Calculated properties

* clean (010) face of orthorhombic NiSi (Pnma, shortest axis b), surface Ni atom (bonded to 6 Si, and to Mo of the adsorbate; 1.3 Å below the adsorbate-free surface's top heavy atom) beside intact adsorbed MoO2Cl2, 0.89 nm⁻² coverage: PBEsol ΔSCF on r2SCAN+rVV10 geometries (remark: its lab check passed, but had no case like this; the thin slab distorts; the surface is metastable, as it has a lower form; its calibration, in a metal, may not carry over) Ni 2p3/2 binding energy (referenced to the Fermi level, calibrated to one measured line) 853.47 eV
* clean (110) surface of NiAl, surface Ni atom (bonded to 6 Al and 4 Ni, and to 2 O of the adsorbate; 0.2 Å below the adsorbate-free surface's top heavy atom) beside reacted O3 (split into 3 × O (on Al and Ni)), 1.08 nm⁻² coverage: PBEsol ΔSCF on r2SCAN+rVV10 geometries (remark: its lab check passed, but had no case like this; other products may be lower) Ni 2p3/2 binding energy (referenced to the Fermi level, calibrated to one measured line) 852.32 eV, Ni 2p3/2 chemical shift referenced to the substrate's own Ni 2p3/2 line -0.56 eV